Calculated properties

When orthorhombic In5As2PSO2 (No. 25) is calculated with PBE0-1/3 (remark: doubtful: it includes the strain energy of another functional's geometry), the excess enthalpy over a mechanical mixture of Pmm2 In5As3SO2 and Pmm2 In5P3SO2 is 7.162 meV atom⁻¹.